- ThIrBeSi2 (thorium iridium beryllium silicide) (I4mm, No. 107): r2SCAN+rVV10 crystal density 9.74 g/cm3, crystal binding energy relative to isolated atoms 6.25 eV atom⁻¹, DOS at the Fermi level 0.278 per eV per atom
- Tl2Ge2Se3 (R-3m, No. 166): r²SCAN crystal density 7.03 g/cm3, E_hull (compound itself excluded from the hull) 132 meV/atom, crystal binding energy relative to isolated atoms 3.04 eV atom⁻¹, DOS at the Fermi level 0.01 per eV per atom
- CuGaAlSbTe2 (Imm2, No. 44): r²SCAN crystal density 5.31 g/cm3, E_hull (compound itself excluded from the hull) 33 meV/atom, crystal binding energy relative to isolated atoms 3.23 eV atom⁻¹
- Li2TaN2 (P-3m1): r2SCAN+rVV10 crystal density 8.09 g/cm3, E_hull (compound itself excluded from the hull) 112 meV/atom, crystal binding energy relative to isolated atoms 5.28 eV atom⁻¹, DOS at the Fermi level 0.22 per eV per atom
- LuMgF5 (lutetium magnesium fluoride) (P212121, No. 19): r²SCAN crystal density 6.26 g/cm3, E_hull (compound itself excluded from the hull) 87 meV/atom, crystal binding energy relative to isolated atoms 5.56 eV atom⁻¹
- NaTcO3 (sodium technetium oxide) (Pm-3m, No. 221): GGA-PBEsol crystal density 5.05 g/cm3, DOS at the Fermi level 0.34 per eV per atom
- fluorite-type lead dioxide: r²SCAN crystal density 10.56 g/cm3, E_hull (compound itself excluded from the hull) 120 meV/atom, crystal binding energy relative to isolated atoms 3.68 eV atom⁻¹, DOS at the Fermi level 0.13 per eV per atom [measured: PbO2 (P42/mnm): cohesive energy 970.7 kJ/mol (298 K); PbO2 (β, P42/mnm): density 9.375 g/cm³ (single crystal)]
- BiMoSbO6 (Pca21): r²SCAN crystal density 6.89 g/cm3, E_hull (compound itself excluded from the hull) 10 meV/atom, crystal binding energy relative to isolated atoms 4.78 eV atom⁻¹
- Mg3AuCd3Ga2 (P-62m): r²SCAN crystal density 6.94 g/cm3, crystal binding energy relative to isolated atoms 2.11 eV atom⁻¹, DOS at the Fermi level 0.288 per eV per atom
- Ca4GeSeS4 (Pmn21, No. 31): r²SCAN crystal density 3.15 g/cm3, crystal binding energy relative to isolated atoms 4.63 eV atom⁻¹
- Ca2CuAlC2 (Ibam): r2SCAN+rVV10 crystal density 3.89 g/cm3, E_hull (compound itself excluded from the hull) 413 meV/atom, crystal binding energy relative to isolated atoms 4.51 eV atom⁻¹
- BaAc2AgO5 (barium actinium silver oxide) (P4/mbm, No. 127): r²SCAN crystal density 8.27 g/cm3, E_hull (compound itself excluded from the hull) 85 meV/atom, crystal binding energy relative to isolated atoms 5.56 eV atom⁻¹
- Y2Ir2Ge3As (Immm): r²SCAN crystal density 9.36 g/cm3, crystal binding energy relative to isolated atoms 5.51 eV atom⁻¹, DOS at the Fermi level 0.37 per eV per atom
- BaBiO2Cl (Cmcm, No. 63): r2SCAN+rVV10 crystal density 6.39 g/cm3, E_hull (compound itself excluded from the hull) -62 meV/atom, crystal binding energy relative to isolated atoms 4.66 eV atom⁻¹
- B2TeSe4 (I4/m): r2SCAN+rVV10 crystal density 5.14 g/cm3, E_hull (compound itself excluded from the hull) 11 meV/atom, crystal binding energy relative to isolated atoms 3.84 eV atom⁻¹
- NaSrP (P-62m): r²SCAN crystal density 3.09 g/cm3, E_hull (compound itself excluded from the hull) -81 meV/atom, crystal binding energy relative to isolated atoms 3.07 eV atom⁻¹
- CsScPt4P2 (cesium scandium platinum phosphide) (P4/mmm, No. 123): r2SCAN+rVV10 crystal density 9.89 g/cm3, crystal binding energy relative to isolated atoms 5.37 eV atom⁻¹, DOS at the Fermi level 0.404 per eV per atom
- LuAuO2 (lutetium gold oxide) (P63/mmc, No. 194): r²SCAN crystal density 10.74 g/cm3, E_hull (compound itself excluded from the hull) 57 meV/atom, crystal binding energy relative to isolated atoms 5.78 eV atom⁻¹
- intermetallic LiMgCdIn (I-4m2, No. 119): r²SCAN crystal density 5.21 g/cm3, E_hull (compound itself excluded from the hull) 31 meV/atom, crystal binding energy relative to isolated atoms 1.90 eV atom⁻¹, DOS at the Fermi level 0.29 per eV per atom
- intermetallic Pt3In (I4/mmm, No. 139): r²SCAN crystal density 17.82 g/cm3, E_hull (compound itself excluded from the hull) 75 meV/atom, crystal binding energy relative to isolated atoms 5.22 eV atom⁻¹, DOS at the Fermi level 0.77 per eV per atom [measured: Pt3In (yixunite, Pm-3m): density 18.33 g/cm³ (given as specific gravity)]
- YNi4B (yttrium nickel boride) (P6/mmm, No. 191): r²SCAN crystal density 7.62 g/cm3, E_hull (compound itself excluded from the hull) -31 meV/atom, crystal binding energy relative to isolated atoms 5.28 eV atom⁻¹, DOS at the Fermi level 0.38 per eV per atom
- CaNbO3 (calcium niobium oxide) (Pnma, No. 62): r²SCAN crystal density 4.92 g/cm3, E_hull (compound itself excluded from the hull) 62 meV/atom, crystal binding energy relative to isolated atoms 6.47 eV atom⁻¹, DOS at the Fermi level 0.33 per eV per atom
- Ti3N (titanium nitride) (P6322, No. 182): r²SCAN crystal density 4.72 g/cm3, E_hull (compound itself excluded from the hull) 13 meV/atom, DOS at the Fermi level 0.36 per eV per atom
- KZn4AsP2 (R3m, No. 160): r²SCAN crystal density 4.43 g/cm3, E_hull (compound itself excluded from the hull) 15 meV/atom, crystal binding energy relative to isolated atoms 2.44 eV atom⁻¹
- TlOBr (R-3m): r2SCAN+rVV10 crystal density 8.14 g/cm3, E_hull (compound itself excluded from the hull) 25 meV/atom, crystal binding energy relative to isolated atoms 2.93 eV atom⁻¹
- intermetallic Li2RuZn (Pmmm, No. 47): r²SCAN crystal density 5.58 g/cm3, crystal binding energy relative to isolated atoms 2.73 eV atom⁻¹, DOS at the Fermi level 0.374 per eV per atom
- SnSb2Te4 (R-3m, No. 166): optB86b-vdW crystal density 6.40 g/cm3, E_hull (compound itself excluded from the hull) -1 meV/atom [measured: density 6.493 g/cm³ (trigonal, calculated from lattice parameters)]
- V2AuC (vanadium gold carbide) (P63/mmc, No. 194): r²SCAN crystal density 10.44 g/cm3, E_hull (compound itself excluded from the hull) 8 meV/atom, crystal binding energy relative to isolated atoms 5.54 eV atom⁻¹, DOS at the Fermi level 0.51 per eV per atom
- Ba2ZrTeO6 (R3m): r²SCAN crystal density 6.27 g/cm3, crystal binding energy relative to isolated atoms 5.60 eV atom⁻¹
- Li2CN2 (I4/mmm): rev-vdW-DF2 crystal density 1.53 g/cm3, E_hull (compound itself excluded from the hull) -334 meV/atom [measured: density 1.51 g/cm³ (tetragonal)]
- Ir2GaGe3 (Cm): r²SCAN crystal density 11.20 g/cm3, crystal binding energy relative to isolated atoms 5.09 eV atom⁻¹, DOS at the Fermi level 0.272 per eV per atom
- NaMg2RhPd2 (P4/mmm): GGA-PBEsol crystal density 6.68 g/cm3, DOS at the Fermi level 0.26 per eV per atom